With r²SCAN, we obtain for Hᵢ diffusion in hexagonal MoP (molybdenum phosphide) (P6̄m2) (H at the maximum of the energy profile for [001] diffusion, with 2 P and 2 Mo as neighbors) a minimum H-P distance of 1.73 Å, a minimum H-Mo distance of 1.82 Å, a distance between the H atom and the closest P site of the perfect lattice of 1.63 Å and a jump length λ of the hydrogen atom of 1.80 Å.